Calculated properties

Calculations on an adlayer of NH2 on Ni(111) (0.85 nm² cell) with rev-vdW-DF2 (remark: not checked against measurements; lies above a mixture of thinner and denser layers in rev-vdW-DF2) yield an adsorbate formation energy averaged over the layer, 10.6 nm⁻², with chemical potentials set by NH3(g) and H2(g) of -0.02 eV.
With RPBE//rev-vdW-DF2, we obtain for the O adatom layer on the NiSi (010) facet with mixed nickel/silicon termination (axis convention b < a < c) (simulation cell of 1.16 nm² in the surface plane) (remark: not checked against measurements; the surface itself rearranges; at best metastable in rev-vdW-DF2; may be far too high, as forms that rebuild the surface were set aside) an average formation energy per adsorbed species at 17.3 per square nanometre, relative to O2 in the gas phase of -2.66 eV.
With RPBE//rev-vdW-DF2, we obtain for adsorbed C2H5 on the (111) surface of rhodium (simulation cell of 1.01 nm² in the surface plane) (remark: a forced packing, past saturation) an adsorbate formation energy averaged over the layer, 9.9 nm⁻², with chemical potentials set by CH4(g) and H2(g) of 3.27 eV.
With r2SCAN+rVV10//rev-vdW-DF2, we obtain for atomic Ti adlayer on Al-terminated Al3Ti(110) (simulation cell of 1.4 nm² in the surface plane) (remark: not checked against measurements; the surface itself rearranges; may include the slab's own magnetism; the program warned about an electronic state) an average formation energy per adsorbate at a coverage of 17.1 nm⁻², relative to bulk Ti of 0.26 eV.
With RPBE//rev-vdW-DF2, we obtain for a layer of Ir adatoms on the Ir(111) surface (simulation cell of 1.03 nm² in the surface plane) (remark: not checked against measurements; lies above a mixture of thinner and denser layers in rev-vdW-DF2) an average formation energy per adsorbate at a coverage of 3.9 nm⁻², relative to bulk Ir of 0.99 eV, an average formation energy per adsorbate at a coverage of 5.8 nm⁻², relative to bulk Ir of 0.84 eV, an average formation energy per adsorbate at a coverage of 7.8 nm⁻², relative to bulk Ir of 0.61 eV, an average formation energy per adsorbate at a coverage of 9.7 nm⁻², relative to bulk Ir of 0.48 eV, an average formation energy per adsorbate at a coverage of 11.6 nm⁻², relative to bulk Ir of 0.31 eV and an average formation energy per adsorbate at a coverage of 13.6 nm⁻², relative to bulk Ir of 0.18 eV.
With r2SCAN+rVV10//rev-vdW-DF2, we obtain for an adsorbed layer of OH on Si-terminated C54-TiSi2(111) (simulation cell of 1.36 nm² in the surface plane) (remark: not checked against measurements) an adsorbate formation energy averaged over the layer, 0.7 nm⁻², with chemical potentials set by H2O(g) and H2(g) of -0.91 eV.
Calculations on the CH adlayer on the Si-terminated RhSi(011) surface (MnP-type structure, axes b < a < c) (simulation cell of 1.58 nm² in the surface plane) with r2SCAN+rVV10//rev-vdW-DF2 (remark: not checked against measurements; the surface itself rearranges) yield an adsorbate formation energy averaged over the layer, 12.0 nm⁻², with chemical potentials set by CH4(g) and H2(g) of 2.21 eV and an adsorbate formation energy averaged over the layer, 12.6 nm⁻², with chemical potentials set by CH4(g) and H2(g) of 2.32 eV.
Calculations on a layer of surface-bound SiH on a (110) slab of tetragonal MoSi2 terminated by both Mo and Si atoms (simulation cell of 1.25 nm² in the surface plane) with optB88-vdW//rev-vdW-DF2 (remark: not checked against measurements) yield an adsorbate formation energy averaged over the layer, 13.6 nm⁻², with chemical potentials set by SiH4(g) and H2(g) of -0.18 eV and an adsorbate formation energy averaged over the layer, 16.8 nm⁻², with chemical potentials set by SiH4(g) and H2(g) of 0.26 eV.
With rev-vdW-DF2, we obtain for adsorbed layer of N atoms on Mo(111) (simulation cell of 1.2 nm² in the surface plane) (remark: the surface itself rearranges; at best metastable in rev-vdW-DF2) an average formation energy per adsorbed species at 18.3 per square nanometre, relative to N2 in the gas phase of -0.89 eV.
Calculations on an adlayer of NbCp on Si-terminated NbSi2(10-12) (simulation cell of 1.53 nm² in the surface plane) with optB88-vdW//rev-vdW-DF2 (remark: not checked against measurements; the surface itself rearranges; may be far too high, as forms that rebuild the surface were set aside) yield a mean reaction energy per adsorbate for forming the adlayer from Nb(s), CH4(g) and H2(g), at 3.3 nm⁻² of 3.84 eV and a mean reaction energy per adsorbate for forming the adlayer from Nb(s), CH4(g) and H2(g), at 3.9 nm⁻² of 4.08 eV.
With r2SCAN+rVV10//rev-vdW-DF2, we obtain for CHC-covered Al/Rh-terminated RhAl(110) (simulation cell of 1.01 nm² in the surface plane) (remark: not checked against measurements) an adsorbate formation energy averaged over the layer, 1.0 nm⁻², with chemical potentials set by CH4(g) and H2(g) of 3.29 eV, an adsorbate formation energy averaged over the layer, 2.0 nm⁻², with chemical potentials set by CH4(g) and H2(g) of 3.30 eV, an adsorbate formation energy averaged over the layer, 4.0 nm⁻², with chemical potentials set by CH4(g) and H2(g) of 3.25 eV, an adsorbate formation energy averaged over the layer, 4.9 nm⁻², with chemical potentials set by CH4(g) and H2(g) of 3.47 eV, an adsorbate formation energy averaged over the layer, 5.9 nm⁻², with chemical potentials set by CH4(g) and H2(g) of 3.65 eV and an adsorbate formation energy averaged over the layer, 7.9 nm⁻², with chemical potentials set by CH4(g) and H2(g) of 4.13 eV.
With RPBE//rev-vdW-DF2, we obtain for an adlayer of TiCp on Si-terminated TiSi(210) (axes b < c < a) (simulation cell of 1.95 nm² in the surface plane) (remark: not checked against measurements) a mean reaction energy per adsorbate for forming the adlayer from Ti(s), CH4(g) and H2(g), at 3.6 nm⁻² of 5.85 eV.